First-principles data

ordered BiSbSe$_{0.5}$Te$_{2.5}$ (space group C2/m), Sn incorporated on the Bi sublattice (Sn$_{Bi}$), 1 in every 6 substituted; HSE06+D3(BJ); theoretical max. energy gap near E$_F$: 0.319 eV; theoretical energy separation between the highest filled and lowest empty states: 0.000 eV
Cs$_2$CO$_3$ (space group P2$_1$/c), neutral vacancy on the O sublattice (V$_{O}$) (site 2 of 3), 24-atom simulation cell; DD-r2SCANH; theoretical max. energy gap near E$_F$: 4.814 eV; theoretical energy separation between the highest filled and lowest empty states: 4.814 eV
Mg3Cd2Zn3Se8 (space group Pm), Hg substituting for Zn (site 2 of 3), 1 in 6; DFT-PBEsol; theoretical max. energy gap near E$_F$: 1.051 eV; theoretical energy separation between the highest filled and lowest empty states: 1.051 eV
Pb4SnS4Se (space group Cm), neutral S vacancy (site 1 of 4), 30-atom cell; DFT-r2SCAN; theoretical max. energy gap near E$_F$: 0.569 eV; theoretical energy separation between the highest filled and lowest empty states: 0.569 eV
Li2Mg2BiAs (space group P-4m2), In substituting for Mg, 1 in 8; DFT-HSE06; theoretical max. energy gap near E$_F$: 0.269 eV; theoretical energy separation between the highest filled and lowest empty states: 0.000 eV
ordered MoS$_{0.25}$Se$_{1.25}$Te$_{0.5}$ (space group P1); rVV10 (remark: doubtful: it relaxed to a cell whose proportions differ from the given one's by over 8%); theoretical max. energy gap near E$_F$: 0.542 eV; theoretical energy separation between the highest filled and lowest empty states: 0.542 eV
MgLa2VO6 (space group R-3); r2SCAN+rVV10; theoretical max. energy gap near E$_F$: 1.788 eV; theoretical energy separation between the highest filled and lowest empty states: 0.578 eV
LuH$_2$O$_2$Cl (space group Pnma), N incorporated on the O sublattice (N$_{O}$) (site 2 of 2), x_N = 6.25%; BLYP+D3; theoretical max. energy gap near E$_F$: 3.125 eV; theoretical energy separation between the highest filled and lowest empty states: 1.001 eV